Simulation summary

Cu2CaGeS4 in I-42m, P-on-S substitution, substitution level 1/16 by PBEsol => energy of substitution 1.54 eV
InCuMg2Se4 in Cm, Hf-on-In substitution, substitution level 1/6 by HLE17 => calculated largest energy gap near the Fermi level 0.678 eV, calculated E_gap (HOMO-LUMO) 0.000 eV
Fe7Nb6 in R-3m, Hf-on-Nb substitution (8-fold site), dopant: Hf, 16.7% by r2SCAN => DOS near E_F (about ±0.4 eV) 0.839 states/eV per atom, degree of spin polarisation around E_F 12.59 %, net spin magnetic moment per cell 14.88 μB, highest spin moment of any atom 2.739 μB
In4Al4P7As in Pm, neutral In vacancy (site 3 of 4), 32-atom cell, from the pure elements by PBEsol => energy of formation 3.57 eV